compound, space group, system, functional, cell parameter a [Å], average distance from the impurity site to the 6 nearest atoms [Å], per-atom volume change ΔV/V_0 [%]
YPtCu4, "F-43m, No. 216", "Ni atom occupying a Cu lattice site, 1 of 16 replaced", DFT-LDA, 6.878, 2.424, -0.335